Simulation summary

At the r2SCAN+rVV10 level, a surface O atom (bonded to 3 Zr; 1.8 Å below the surface's top heavy atom; one of 4 alike) of hydroxylated (001) surface of monoclinic ZrO₂ with 7.5 bridging OH groups per nm² shows a shortest O-Zr bond distance of 2.06 angstrom and a longest O-Zr bond distance of 2.24 angstrom.